DFT results

Al2SbBi (Pm), Pm order with 44% unlike pairs by PBE0@PBE => computed E_g 1.73 eV